Calculated properties

wurtzite GaN with Cr on 25% of the cation sites, stress-free, one quasi-random Ga36Cr12N48 cell, lowest unconstrained path found for polarization reversal in 48 formula units; DFT (LDA) (remark: not checked against measurements; a structure has almost no gap, so the k-mesh may be too coarse; a structure wasn't relaxed in its final electronic state; an electronic state is unsure); polarisation switching barrier: 86.9 meV per formula unit
(Mg, Si)-codoped w-AlN with Mg on 16.7% and Si on 16.7% of cation sites, (0001) film at -1% biaxial strain, one quasi-random Al32Mg8Si8N48 cell, lowest unconstrained path found for polarization reversal in 48 formula units; HSE06 on r2SCAN+rVV10 geometries (remark: not checked against measurements); polarisation switching barrier: 86.1 meV per formula unit
wurtzite AlN:Zr with 6.25% cation-site substitution and 2.08% of cation sites vacant for charge compensation, (0001) film at +2% biaxial strain, one quasi-random Al44Zr3N48 cell, lowest unconstrained path found for polarization reversal in 48 formula units; DFT (LDA) (remark: not checked against measurements); polarisation switching barrier: 63.9 meV per formula unit
(Mg, Zr)-codoped w-GaN with Mg on 16.7% and Zr on 16.7% of cation sites, (0001) film at 0% biaxial strain, one quasi-random Ga32Mg8Zr8N48 cell, lowest unconstrained path found for polarization reversal in 48 formula units; HSE06 on r2SCAN+rVV10 geometries (remark: not checked against measurements); polarisation switching barrier: 83.8 meV per formula unit
Hf₀.₅Zr₀.₅O₂ (polar orthorhombic, No. 29) doped with Sc on 6.25% of cation sites and Cl on 3.12% of anion sites, stress-free, one quasi-random Hf15Zr15Sc2O62Cl2 cell, uniform polarization reversal through the tetragonal structure; DFT (LDA) (remark: not checked against measurements; the tetragonal structure is distorted); polarisation switching barrier: 84.9 meV per formula unit; ΔE between final and initial polarization states, E_final − E_initial, with dopants kept on their original sites: 21.3 meV per formula unit; c-axis spontaneous polarization, half the polarization change on switching: 54.8 μC/cm²
oxygen-deficient ferroelectric o-phase ZrO₂ (Pca2_1), uncompensated, O-site vacancy fraction 3.12%, (001) film at +2% biaxial strain, Zr32O62 cell, uniform polarization reversal with oxygen crossing the cation planes, through Pbcm; HSE06 on r2SCAN+rVV10 geometries (remark: not checked against measurements); polarisation switching barrier: 150.8 meV per formula unit
(Ca, Si)-codoped w-GaN with Ca on 8.33% and Si on 8.33% of cation sites, (0001) film at +2% biaxial strain, one quasi-random Ga40Ca4Si4N48 cell, lowest unconstrained path found for polarization reversal in 48 formula units; DFT (LDA) (remark: not checked against measurements); polarisation switching barrier: 86.6 meV per formula unit
Sc-doped polar orthorhombic HfO₂ (Pca2₁) with Sc on 6.25% of cation sites and charge-compensating vacancies on 1.56% of O sites, (111) film at -3% biaxial strain, one quasi-random Hf30Sc2O63 cell, uniform polarization reversal through the tetragonal structure; r2SCAN+rVV10 (remark: not checked against measurements); polarisation switching barrier: 38.7 meV per formula unit; ΔE between final and initial polarization states, E_final − E_initial, with dopants kept on their original sites: 0.7 meV per formula unit; c-axis spontaneous polarization, half the polarization change on switching: 54.6 μC/cm²; out-of-plane Ps: 32.9 μC/cm²